Computed values

At the a calculation of the electrons' pair interaction (RPA screening on LDA's bands) level, B2 cobalt aluminide in Pm-3m shows a screened Coulomb parameter N(EF)⟨W⟩_FS of 0.25.

According to Boltzmann equation in r²SCAN, with Mg's mass set to 65.4, spinel MgRh2O4 in Fd-3m (temperature: 300, mass of: Mg, mass: 65.4) has a coherence fraction κC/(κP + κC) at 300 K from r2SCAN BTE calculations with one element's mass modified of 1.05 %, a r2SCAN BTE 4ph share of heat-carrying phonon scattering at T = 300 K with mass substitution on one element of 4.1 %, a κ-weighted median phonon MFP at 300 K with mass substitution on one element (Boltzmann transport, r2SCAN meta-GGA) of 158.1 nm, a κL along a at 300 K (BTE, r2SCAN, one element's mass modified) of 49.49 W/(m K), a r2SCAN lattice thermal conductivity κ_lat in the b direction at 300 K from the Boltzmann transport equation with one element's mass altered of 49.49 W/(m K) and a κph ∥ c (300 K, phonon BTE, DFT-r2SCAN, modified mass for one element) of 49.49 W/(m K).

According to DFT-r2SCAN, La4Os6O19 in I23 has a ρ_calc of 8.97 g/cm^3, a signed distance to the hull of all other phases (positive above) of -27 meV/atom, a cohesive energy of 6.18 eV atom⁻¹ and an electronic density of states at the Fermi level N(EF) of 0.03 per eV per atom.

At the DFT-r2SCAN level, Y3Rh7P4 in C2/m shows a maximum zone-center phonon frequency without the nonanalytic correction of 365 cm^-1, a minimum optical vibrational frequency of 75 cm^-1 and a frequency of Y vibrating in phase with its periodic images of 162.2 cm^-1.

According to phonons alone in PBEsol, at 300 K, Ca3ZnO in I4/mcm has an electron mean free path at 300 K of 4.2 nm.

According to DFT-r2SCAN, TiCu3 in Pmmn has a ρ_calc of 7.86 g/cm^3, a signed distance to the hull of all other phases (positive above) of 7 meV/atom, a cohesive energy of 4.18 eV atom⁻¹ and an electronic density of states at the Fermi level N(EF) of 0.64 per eV per atom.

At the DFT-r2SCAN level, Rb2LaNb2O7 in Cmcm shows a minimum plasma frequency over polarization directions of 0.03 eV, a plasma frequency anisotropy ωp,mid/ωp,max along the principal axes of 0.97, a solar absorptance of a flat surface of 78 %, a light transmittance τv of a layer of thickness 10 nm under daylight illumination of 95 %, a plasmonic quality factor −ε1/ε2 at 633 nm of 0.00 and a 633 nm reflectivity of 6 %.

At the r²SCAN with the gap of VASP's r²SCAN, with independent particles level, pyrochlore gadolinium ruthenate (gap: own, wavelength: 365, period: 100, width: 30, height: 150) shows an optical constant n of the film at a wavelength of 365 nm of 2.65 and an extinction coefficient κ of the film at a wavelength of 365 nm of 1.06.

According to HSEsol, BaZn2O3 in Cmc21 has a net magnetization of 0.00 Bohr magnetons per atom.

According to DFT-r2SCAN, AgCdTe4 in P21/c has a B0 of 44 GPa.

According to DFT-r2SCAN, the (011) surface of orthoenstatite-type magnesium metagermanate has a surface energy γ of 1.24 J/m^2.

According to DFT-r2SCAN, Sc2C (discandium carbide) in R-3m has a ΔEf of -0.58 eV atom⁻¹.

According to HSEsol, Sr3Ga2O6 in R-3 has a calculated band gap Eg of 4.44 eV.

At the DFT-r2SCAN level, Hf3Te in I-4 shows an atomic volume of 22.0 A^3/atom.

At the DFT-r2SCAN level, Y2Si3O3N4 in P-421m shows a ρ_calc of 4.30 g/cm^3, a signed distance to the hull of all other phases (positive above) of 27 meV/atom and a cohesive energy of 6.48 eV atom⁻¹.

According to r²SCAN+rVV10, Li2HgTl in P4/mmm has a plasma frequency for light polarized along a of 8.38 eV, a ħω_p,b of 8.38 eV, an ωp (E ∥ c) of 8.15 eV and a plasma frequency maximized over polarization directions of 8.38 eV.